Simulation summary

At the HSE06 level, Ba on Hf's site next to Nb on Hf's site in monoclinic HfO2 in P21/c (charge -2, spin 1/2, about C1 symmetry, nucleus: O with 1 Hf at 1.99 Å, 1 Nb at 1.99 Å and 1 Ba at 2.55 Å, 1.99 Å from the atom with the most spin) shows an isotropic ¹⁷O hyperfine coupling a of 3.72 MHz, an axial ¹⁷O hyperfine coupling b (A∥ = a + 2b) of -5.64 MHz, a net spin on the atom (in its Voronoi cell) of 0.045 electrons and a net p spin on the atom (in its PAW sphere) of 0.011 electrons. At the r2SCAN ΔSCF on r2SCAN+rVV10 geometries level, a Cl atom (bonded to Si, and to Ir of the surface) of intact adsorbed SiCl2 on Ir(111)-(2×2) with 0.25 ML of O in fcc sites (at a coverage of 0.98/nm²) (remark: not checked against measurements; a bond of the surface opens) shows a core-level Cl 2p3/2 binding-energy shift (relative to Cl bonded to Si in gaseous SiCl2, after adding the adsorbate-free surface's work function) of -1.75 eV, an initial-state part of the Cl 2p3/2 shift (relative to Cl bonded to Si in gaseous SiCl2, after adding the adsorbate-free surface's work function) of 1.01 eV and a final-state (screening) part of the Cl 2p3/2 shift (relative to Cl bonded to Si in gaseous SiCl2, after adding the adsorbate-free surface's work function) of -2.76 eV. At the r2SCAN+rVV10 level, an otherwise bare IrO2(110) slab with adsorbed ethanethiol (molecular adsorption, coverage 0.83 nm⁻²) (remark: the thin slab distorts; at best metastable, as a reacted form is lower in r2SCAN+rVV10) shows a shortest bond from adsorbate C to surface Ir of 2.52 Å, a shortest bond from adsorbate S to surface Ir of 2.30 Å, a shortest bond from adsorbate H to surface Ir of 1.84 Å, a shortest hydrogen bond (S-H···O, from the adsorbate's H to the acceptor) of 2.12 Å, a largest change in C-H bond length on adsorption of 0.056 Å and a largest change in S-H bond length on adsorption of 0.024 Å. At the r2SCAN+rVV10 level, O2 on an amorphous Ta2O5 film surface with [OH] = 4.7 nm⁻² (molecular adsorption, coverage 0.79 nm⁻²) (remark: not checked against measurements; one small patch, and a learned potential made the glass; the surface is metastable, as it has a lower form) shows an adsorption energy (negative if bound) of -0.22 eV. At the r2SCAN on HSE06 geometries level, Li on Zn's site next to Zn on Ga's site in InGaZnO4 in P2/m (Ga and Zn ordered in rows, charge +1, spin 3/2, about C1 symmetry, nucleus: O with 1 Ga at 1.91 Å, 1 Li at 1.97 Å and 1 Zn at 2.03 Å, with the most spin) shows a quadrupole coupling eQVzz/h of ¹⁷O of -11.3 MHz and a net spin on the atom (in its Voronoi cell) of 0.724 electrons. At the r2SCAN+rVV10 level, the etch step *Ga + *NH + HF(g) + H2O(g) → *Ga-F + *NH-H + H2O(g) (HF splitting its H-F bond over Ga and NH, with H2O as the proton's relay) on GaN(10-10), with one NH2 on each top Ga and one H on each top N (0.99 nm² cell) (remark: not checked against measurements; a better way to the gas may need less; a lower path may exist) shows an overall barrier (largest rise from any state to a later one, desorption included) of 3.09 eV. According to HSE06 on r2SCAN geometries, an O atom (bonded to 3 In and 1 Zn; 3.54 Å from the defect) at an O vacancy (charge +2; the missing O was bonded to 3 In; nearest metals In at 2.0 Å, In at 2.0 Å, In at 2.2 Å, In at 3.4 Å and In at 3.4 Å) in amorphous In-Zn-O with In:Zn = 2:1 (remark: such values missed their lab check; a learned potential made the glass) has a quadrupole coupling C_Q of ¹⁷O of -3.30 MHz. At the HSE06 level, nickel at the titanium position (Ni_Ti) in anatase (TiO2) (charge +1, spin 1/2, about Cs symmetry, nucleus: Ni with 6 O at 1.84 to 1.88 Å, part of the defect, 1.84 Å from the atom with the most spin) (remark: transition-metal guests' couplings missed their lab check; a lower, rearranged state exists) shows an isotropic ⁶¹Ni hyperfine coupling a of 18.3 MHz and an axial ⁶¹Ni hyperfine coupling b (A∥ = a + 2b) of 3.55 MHz. According to r2SCAN on HSE06 geometries, a complex of lithium at the magnesium position and nitrogen at the oxygen position (Li_Mg–N_O) in MgO (charge +1, spin 1/2, about C1 symmetry, nucleus: O with 5 Mg at 2.02 to 2.07 Å and 1 Li at 2.22 Å, 2.74 Å from the atom with the most spin) (remark: this charge is never the stable one) has a quadrupole coupling eQVzz/h of ¹⁷O of 1.06 MHz and a net spin on the atom (in its Voronoi cell) of 0.021 electrons. At the optB88-vdW//rev-vdW-DF2 level, adsorbed AlH(CH3)2 on IrAl(110) (mixed Al/Ir termination, 15.6 Ir/nm² preadsorbed) (surface cell area 1.02 nm²) (remark: the same calculation in rev-vdW-DF2 missed its lab check on clean surfaces; a bond is so stretched that an adsorbate may be little more than its pieces; a pose with a barely broken bond is lower; an adsorbed state may be short-lived; it may split as it lands) shows an adsorption energy (negative if bound) of -3.30 eV. At the rev-vdW-DF2 level, an adlayer of N(CH3)2 on Al/Ru-terminated RuAl(110) (1.01 nm² cell) (remark: at best metastable in rev-vdW-DF2; a forced packing, past saturation) shows a work function (7.9 per nm²) of 2.75 eV and a mean Bader charge per adsorbate (7.9 per nm²) of -0.73 e. At the HSE06 on r2SCAN geometries level, a Zn atom (bonded to 4 O; 3.77 Å from the defect) at interstitial H (charge -1; as H on metal; nearest metals Zn at 1.6 Å, Zn at 1.9 Å, Zn at 2.1 Å, Zn at 3.0 Å and Zn at 3.1 Å) in amorphous In-Zn-O with In:Zn = 1:5 (remark: such values missed their lab check; a learned potential made the glass; usually not the lowest form at this charge) shows a quadrupole coupling C_Q of ⁶⁷Zn of 24.2 MHz.